Calculated properties

Ba₂La₃Se₆ in C2/m by r2SCAN+rVV10 => La–Se nearest-neighbor distance 3.03 Å, Ba–Se nearest-neighbor distance 3.26 Å
CdHf₂TeO₈ in Cmmm by r2SCAN meta-GGA => Te 5p electron count per atom (filled states) 1.2, Te 5p-band center vs. VBM (occupied states) -5.94 eV, O 2p electron count per atom (filled states) 5.0, O 2p-band center vs. VBM (occupied states) -2.68 eV
Y₃CuGeSe₇ in P6₃ by r2SCAN meta-GGA => mean Bader effective charge QB of Y 1.98 e, mean Bader effective charge QB of Cu 0.27 e, mean Bader effective charge QB of Ge 1.03 e, mean Bader effective charge QB of Se -1.03 e
Sr4Pt2Ag in R-3m by r2SCAN meta-GGA => atomic volume 29 Å³/atom
Sr₆Sn₂NS in Fm3̄m by r2SCAN+rVV10 => EFG Vzz (Sr) -14.5 ×10²¹ V/m², EFG asymmetry parameter η at the Sr site 0.00, Sr quadrupolar coupling magnitude 107 MHz, Sr NQR frequency ν_NQR (highest line) 17.9 MHz, EFG Vzz (Sn) 0.00 ×10²¹ V/m², EFG Vzz (N) 0.00 ×10²¹ V/m²
CsSbP₂S₇ in C2 by r2SCAN + spin-orbit coupling => valence-band spin-splitting energy 12 meV, conduction-band spin splitting 48 meV, spin-splitting parameter α of the conduction band 0.30 eV Å
K3NaZr2Te6 in C2/m by r2SCAN+rVV10 => Te 5p-band center vs. VBM (occupied states) -1.90 eV
YMn₈Fe₄ in Cm by r2SCAN meta-GGA => stiffness matrix element C44 58.8 GPa, stiffness matrix element C55 85.0 GPa, stiffness matrix element C66 57.7 GPa, stiffness matrix element C15 5.6 GPa, stiffness matrix element C25 -4.3 GPa, stiffness matrix element C35 -2.6 GPa
Sm₂Si₂O₇ in P2₁/c by r2SCAN shifted to the HSE06 gap => long-wavelength index of refraction 1.81, ion-clamped dielectric constant 3.27, RI at 589 nm 1.83, optical anisotropy Δn in the long-wavelength limit 0.025, Δn(589 nm) 0.026, Abbe number Vd 62; vs experimental value: Sm2Si2O7 (phase not stated): refractive index = 1.765 (at 589 nm, least principal value)
TbPtGa in Pnma by r2SCAN meta-GGA => EFG Vzz (Ga) 7.84 ×10²¹ V/m², EFG asymmetry parameter η at the Ga site 0.14, Ga quadrupolar coupling magnitude 32.4 MHz, Ga NQR frequency ν_NQR (highest line) 16.3 MHz
UOSeBr in R3m by r2SCAN+rVV10 => energy above the convex hull 100 meV/atom, cohesive energy per atom 5.37 eV/atom, theoretical density 7.70 g/cc, DFT+SOC formation energy -2.143 eV/atom
SrAu₁₀Zn₂ in Fmmm by r2SCAN meta-GGA => interband ε2 averaged over 800–2500 nm 52
K₄PtAs₂ in R3̄m by r2SCAN+rVV10 => E(VB) − E(VB−1) in the spin channel of the valence-band maximum 0.18 eV
C₁₄H₁₆CoN₆O₄S₂ in P1̄ by r2SCAN+rVV10 => energy above the convex hull 189 meV/atom, cohesive energy per atom 4.84 eV/atom, theoretical density 1.71 g/cc
C4H6AgN3 in I-42d by r2SCAN+rVV10 shifted to the HSE06 gap => long-wavelength index of refraction 1.76, ion-clamped dielectric constant 3.10, RI at 589 nm 1.79, optical anisotropy Δn in the long-wavelength limit 0.045, Δn(589 nm) 0.050, Abbe number Vd 33
Sc₂CuAgSn₂ in P3m1 by r2SCAN meta-GGA => plasma energy 1.87 eV, vF,rms 4.17 ×10⁵ m/s, ρ·λ 63.9 ×10⁻¹⁶ Ω m², minimum plasma energy ħω_p 1.31 eV, largest intraband plasma frequency 2.10 eV, product of bulk resistivity and mean free path (ρ0λ) along the optimal axis 52.4 ×10⁻¹⁶ Ω m²
TmCo4B in P6/mmm by r2SCAN meta-GGA (remark: metallic, and in good metals electrons carry most of the heat) => bulk/shear modulus ratio 2.19, longitudinal speed of sound 5.42 km s⁻¹, transverse speed of sound 2.89 km s⁻¹, mean acoustic wave velocity 3.23 km s⁻¹, Debye temperature θD 419 K, amorphous limit of the lattice thermal conductivity 1.2 W m-1 K-1
Rb₂LaPrO₄ in P2/m by r2SCAN meta-GGA (remark: 4f levels left out) => energy above the convex hull 0.0 meV/atom, theoretical density 5.47 g/cc
Co₁₀GaB₃ in Fm3̄m by r2SCAN + spin-orbit coupling => spin part of the magnetisation 1.04 T
RbCr5O8 in C2/m by r2SCAN+U => hole effective mass along the b axis 3.1 m_0, mh* at 24° from [101] 4.3 m_0
Ba₃Y₂MoO₉ in Immm by r2SCAN + spin-orbit coupling => valence-band spin-splitting energy 0.00 meV, linear spin-splitting coefficient for holes 0.00 eV Å, conduction-band spin splitting 0.00 meV, spin-splitting parameter α of the conduction band 0.00 eV Å
CaB4 in P4/mbm by r2SCAN meta-GGA => unscreened Drude ħω_p 2.77 eV, lowest principal unscreened plasma frequency 2.59 eV, lowest plasmon energy 17.90 eV, onset of interband transitions 0.52 eV, total solar absorptance of an opaque surface 69 %, visible light transmission (VLT) through a 10 nm film 55 %
TlYBi₂O₆ in R3 by r2SCAN meta-GGA => mean Bader effective charge QB of Tl 1.59 e, mean Bader effective charge QB of Y 2.22 e, mean Bader effective charge QB of Bi 1.89 e, mean Bader effective charge QB of O -1.27 e
NiRuSe₄ in P2₁/c by r2SCAN meta-GGA => stiffness matrix element C44 69.0 GPa, stiffness matrix element C55 59.9 GPa, stiffness matrix element C66 61.1 GPa, stiffness matrix element C15 11.9 GPa, stiffness matrix element C25 0.8 GPa, stiffness matrix element C35 -6.4 GPa